Simulation summary

rock-salt MgO co-substituted on the Mg site by 1 Ti and 2 Li in 16 formula units (energetically most favorable arrangement found, stress-free cell (I4/mmm)) was studied in r2SCAN+rVV10 (remark: not checked against measurements), where its average bond length dav of Li equals 2.142 Å, its minimum first-shell bond length R_min of Li equals 2.078 Å, its Li effective coordination number equals 5.8, its Δr_max(Li) from the ideal site equals 0.00 Å, its average bond length dav of Mg equals 2.087 Å and its minimum first-shell bond length R_min of Mg equals 2.023 Å.